DFT results

Crystal & Space group & Case & Method & Atomic volume [Å3/atom] \\
\hline
HgP2 & P63/mmc & +1% biaxial strain in the (0001) plane & r²SCAN+D3(BJ) & 23 \\
Ba2SrScO6 & Fm-3m & at 4 GPa & DFT (PBEsol) & 16 \\
ordered AlP0.8As0.2 & R-3m & - & MACE-MPA-0 (machine-learned potential) & 17 \\
CaSbO3 & R-3 & - & vdW-DF2 & 15 \\